Simulation summary

Crystal; Case; Method; Remark; Ga 1s binding energy shift in the initial-state approximation, relative to the Ga mean in the pristine film [eV]; ΔE_B(Ga 1s, initial state) with respect to the same site in the defect-free cell [eV]
amorphous InGaZnO4 cooled from the melt at 270 K/ps; "Ga atom (bonded to 4 O; 3.51 Å from the defect) at interstitial H (charge -1; as H on metal; nearest metals Zn at 1.7 Å, In at 1.8 Å, Ga at 3.0 Å, Zn at 3.0 Å and Ga at 3.5 Å)"; DFT (r2SCAN); "not checked against measurements; a learned potential made the glass; usually not the lowest form at this charge; without the cell's charged background, about 0.2 eV higher per unit of positive charge; with the core hole its sign may differ"; -0.21; -0.15
amorphous Ga2O3; "Ga atom (bonded to 5 O; 3.86 Å from the defect) at an O vacancy (charge 0; the missing O was bonded to 3 Ga; nearest metals Ga at 1.5 Å, Ga at 1.7 Å, Ga at 2.0 Å, Ga at 2.8 Å and Ga at 3.1 Å)"; DFT (r2SCAN); "not checked against measurements; a learned potential made the glass; with the core hole its sign may differ"; 0.12; -0.01